Calculations on MgS0.0625Te0.9375/CdTe on CdTe(001) with HSE06+SOC yield an electron barrier from the first layer into the second of -0.903 eV, a hole barrier from the first layer into the second of -0.644 eV, a theoretical first layer's gap of 2.81 eV and a theoretical second layer's gap of 1.27 eV.
With HSE06+SOC, we obtain for GaP0.5Sb0.5/AlP on GaAs0.625P0.375(001) an electron barrier from the first layer into the second of -0.562 eV, a hole barrier from the first layer into the second of 1.54 eV, a theoretical first layer's gap of 1.07 eV and a theoretical second layer's gap of 2.04 eV.
With HSE06+SOC, we obtain for Al0.1875Ga0.8125N/In0.25Ga0.75N on GaN(10−10) an electron barrier from the first layer into the second of -0.761 eV, a theoretical first layer's gap of 3.50 eV and a theoretical second layer's gap of 2.43 eV.
With HSE06+SOC, we obtain for Zn0.125Cd0.875Se/MgSe0.75Te0.25 on Zn0.25Cd0.75Se(001) an electron barrier from the first layer into the second of 1.23 eV, a hole barrier from the first layer into the second of 0.254 eV, a theoretical first layer's gap of 1.44 eV and a theoretical second layer's gap of 2.92 eV.
With HSE06+SOC, we obtain for the SiGe (Ge fraction 0.8125)/SiSn (Sn fraction 0.03125) interface, strained to Si0.5Ge0.5 (001) an electron barrier from the first layer into the second of -0.542 eV, a hole barrier from the first layer into the second of 0.553 eV, a theoretical first layer's gap of 0.812 eV and a theoretical second layer's gap of 0.824 eV.
Calculations on the InGaP (In fraction 0.1875)/ZnS interface, strained to In0.125Ga0.875P (110) with HSE06+SOC (remark: this method failed a lab check: barrier for electrons) yield an electron barrier from the first layer into the second of -0.0926 eV.
With HSE06+SOC, we obtain for In0.125Al0.75Ga0.125N/AlN on AlN(0001) an electron barrier from the first layer into the second of 1.03 eV, a theoretical first layer's gap of 4.12 eV and a theoretical second layer's gap of 5.64 eV.
With HSE06+SOC, we obtain for the In0.1875Ga0.8125As0.6875Sb0.3125/In0.125Al0.875As0.6875Sb0.3125 interface, strained to InP (001) an electron barrier from the first layer into the second of 0.626 eV, a hole barrier from the first layer into the second of 0.388 eV, a theoretical first layer's gap of 0.569 eV and a theoretical second layer's gap of 1.58 eV.
Calculations on the CdSe/Cd0.125Mg0.875Se0.6875Te0.3125 interface, strained to Zn0.125Cd0.875Se (001) with HSE06+SOC yield an electron barrier from the first layer into the second of 1.14 eV, a hole barrier from the first layer into the second of 0.0644 eV, a theoretical first layer's gap of 1.37 eV and a theoretical second layer's gap of 2.58 eV.
When the interface of GaSb with AlSb is measured, the conduction band offset is 0.487 eV (AlSb's edge is the higher, 300 K) and the valence band offset is 0.4 eV (in size). With HSE06+SOC, we obtain for the GaSb/AlSb interface, strained to AlSb (001) an electron barrier from the first layer into the second of 0.564 eV, a hole barrier from the first layer into the second of 0.513 eV, a theoretical first layer's gap of 0.466 eV and a theoretical second layer's gap of 1.54 eV.
Calculations on the InGaAs (In fraction 0.5625)/In0.125Ga0.875As0.4375Sb0.5625 interface, strained to InP (001) with HSE06+SOC yield an electron barrier from the first layer into the second of 0.450 eV, a hole barrier from the first layer into the second of -0.483 eV, a theoretical first layer's gap of 0.601 eV and a theoretical second layer's gap of 0.568 eV.
With HSE06+SOC, we obtain for the In0.375Ga0.625As0.3125P0.6875/InAlP (In fraction 0.1875) interface, strained to GaAs (001) an electron barrier from the first layer into the second of -0.161 eV, a hole barrier from the first layer into the second of 0.589 eV, a theoretical first layer's gap of 1.61 eV and a theoretical second layer's gap of 2.04 eV.
Calculations on BiAlO3/NaSbO3 on LaAlO3(001) with a dielectric-dependent hybrid+SOC (remark: this method failed a lab check: barrier for electrons) yield an electron barrier from the first layer into the second of -0.689 eV.
With HSE06+SOC, we obtain for the InGaAs (In fraction 0.375)/AlP interface, strained to GaAs (001) an electron barrier from the first layer into the second of 0.00902 eV, a hole barrier from the first layer into the second of 1.05 eV, a theoretical first layer's gap of 0.823 eV and a theoretical second layer's gap of 1.89 eV.
With HSE06+SOC, we obtain for the InGaN (In fraction 0.375)/InGaN (In fraction 0.3125) interface, strained to In0.375Ga0.625N (10−10) an electron barrier from the first layer into the second of 0.0693 eV, a theoretical first layer's gap of 1.88 eV and a theoretical second layer's gap of 1.91 eV.
Calculations on the β-Al0.5In0.25Ga1.25O3/β-(Al0.75Ga0.25)2O3 interface, strained to β-Al1.5In0.25Ga0.25O3 (001) with a dielectric-dependent hybrid+SOC yield an electron barrier from the first layer into the second of 1.20 eV, a theoretical first layer's gap of 5.26 eV and a theoretical second layer's gap of 6.83 eV.